Q: What does DFT (r2SCAN) give for Pd3Te2(110) in Cmcm?
A: The adsorption energy of H by r2SCAN is -0.18 eV, the adsorption energy of CO by r2SCAN is -0.94 eV and the adsorption energy of H less that of CO by r2SCAN is 0.76 eV.

Task: estimate the DFT (r2SCAN) result for Zn6Ba5Tl2Li5K5GeF36 in Cm.
Answer: volume 13.6 Å³ per atom

Q: What does hybrid DFT (HSE06) give for InYS2 in P63/mmc?
A: The calculated band gap is 1.45 eV.

Task: estimate the DFT (r2SCAN) result for Ga5Ni8Fe2Nb(110) in P4/mmm (remark: on the NbNi4Ga3 side of (110), N next to Nb, H to Nb and Ni).
Answer: barrier to splitting adsorbed NH3 in r2SCAN 1.00 eV, transition-state energy for splitting NH3 in r2SCAN -0.47 eV and energy of NH3's fragments side by side in r2SCAN -1.40 eV

Q: What does r2SCAN, against HSE06's band edges give for Li on Zn's site in NaZn2AlO4 in Pmn21?
A: The defect's acceptor level, above the valence-band top is 1.35 eV and the defect's deepest level, from the nearer band edge is 1.35 eV.

Q: What does DFT (r2SCAN) give for Ta8AsS in C2/m?
A: The density is 14.67 g/cm³, the energy above competing phases is 74 meV/atom, the cohesive energy is 7.26 eV/atom and the states at Fermi level is 0.58 per eV per atom.

Q: What does DFT (r2SCAN) give for WC-type NbN(10-11)?
A: The surface energy is 3.04 J/m².

Task: estimate the hybrid DFT (HSE06) result for TaAgCa2O6 in P21/m.
Answer: calculated band gap 1.67 eV

Q: What does DFT (r2SCAN) give for Pt4U2K in Immm?
A: The magnetic moment is 0.00 μB per atom.

Task: estimate the DD-RSH-CAM with spin-orbit coupling result for CaCdAlSiAs in P3m1.
Answer: calculated band gap 0.55 eV

Q: What does DFT (r2SCAN) give for Re4V3N5(0001) in P-6m2?
A: The work function is 5.87 eV.

Task: estimate the r2SCAN+U result for Ba2Sr2BiNi8V7O32 in P1.
Answer: volume 12.3 Å³ per atom

Q: What does hybrid DFT (HSE06) give for CsK5Mg6F18 in P4/mmm?
A: The calculated band gap is 9.27 eV.

Task: estimate the DFT (r2SCAN) result for Zn3Ru in I4/mmm.
Answer: largest atomic moment 0.72 μB, magnetisation 0.00 T, size of the spin polarisation at Fermi level 0.00 % and lead of parallel spins over the best other order -10 meV per magnetic atom

Q: What does DFT (r2SCAN) give for PtPdCo2 in P4/mmm?
A: The density is 13.04 g/cm³, the energy above competing phases is 42 meV/atom, the cohesive energy is 4.84 eV/atom and the states at Fermi level is 0.68 per eV per atom.

Q: What does the study of a defect (r2SCAN+rVV10, against HSE06's band edges) give for a H interstitial defect in Sn2Mg5Se3I8 in P-3m1?
A: The defect's formation energy in mid-gap, under the growth that favours it is 1.56 eV.